We ran r2SCAN+rVV10 on the neutral Mg_Ga defect in Mg2Ga3AlO8 (R3m) (28-atom cell) and found that its net spin moment of the cell is 1 μB and its largest spin moment on one atom is 0.308 μB.

We ran BLYP on the As_S defect (site 1 of 2) in Ag2Al2S3Te (C2) (1 in 12) (remark: doubtful) and found that its net spin moment of the cell is 0.331 μB and its largest spin moment on one atom is 0.073 μB.